Calculated properties

At the PBE level, M'-type TaYO4 (remark: doubtful: it includes the strain energy of another functional's geometry) shows an E − E(P-4m2) of -231.2 meV per atom. At the PBE level, SnHfO4 (Cmmm, orthorhombic) (remark: doubtful: it includes the strain energy of another functional's geometry) shows an E − E(P-4m2) of -76.24 meV per atom. At the WC level, M-type LuTaO4 (C2/c) shows an E − E(P-4m2) of -159.2 meV per atom. At the r2SCAN level, wolframite-type TaScO4 shows an E − E(P-4m2) of -146.9 meV per atom.